r²SCAN run on MgZrRhAl (F-43m) finished: highest phonon frequency = 370 cm-1, highest longitudinal phonon frequency at gamma = 339 cm-1, mean phonon frequency = 214 cm-1, Debye temperature of the mean phonon frequency = 410 K, widest phonon gap = 11 cm-1, zero point energy = 39.8 meV/atom